delafossite CuInO2 (R-3m), +2.25% shear strain between [0001] and [11-20] / vdW-DF-cx (remark: doubtful) / reciprocal of the direction-averaged inverse hole effective mass 3.181 m_0
Y3O4Br (P4/mmm) / mTASK (remark: doubtful) / reciprocal of the direction-averaged inverse hole effective mass 1.142 m_0
Se2Te (C2) / TASK (remark: doubtful) / reciprocal of the direction-averaged inverse hole effective mass 0.258 m_0
SbNO (I212121), -4.5% uniaxial strain along [001], other dimensions held / HLE17 / reciprocal of the direction-averaged inverse hole effective mass 4.068 m_0
C2H6Zn (P21/c), at 2 GPa / r2SCAN+D3(BJ) (remark: doubtful) / reciprocal of the direction-averaged inverse hole effective mass 1.810 m_0
C4H10Se (P21), at 1 GPa / r2SCAN+D3(BJ) / reciprocal of the direction-averaged inverse hole effective mass 3.385 m_0
La2In2O4I3Br (I4mm) / OFR2 / reciprocal of the direction-averaged inverse hole effective mass 1.248 m_0
Pb4MgS3Se2 (I4mm), +1.5% shear strain between [100] and [001] / r2SCAN (remark: doubtful: the cells may differ in a second way, such as a distortion that only some of them made, so their differences needn't come from the stated change) / reciprocal of the direction-averaged inverse hole effective mass 0.295 m_0 / strain energy -1.060 meV per atom / τ_shear 0.010 GPa
AlB4N5 (I-4m2), -1% biaxial strain in the (100) plane / LDA / reciprocal of the direction-averaged inverse hole effective mass 0.973 m_0
Pb2GeCl6 (C2/m), on the lattice of Pb2GeBr6 / MGGAC / reciprocal of the direction-averaged inverse hole effective mass 1.953 m_0
InIrF6 (R-3) / PBEsol (remark: doubtful) / reciprocal of the direction-averaged inverse hole effective mass 7.459 m_0
Cd2Hg2Zn4SeS7 (Pm), +1.5% shear strain between [010] and [001] / PBEsol / reciprocal of the direction-averaged inverse hole effective mass 0.251 m_0 / strain energy 0.274 meV per atom / τ_shear 0.256 GPa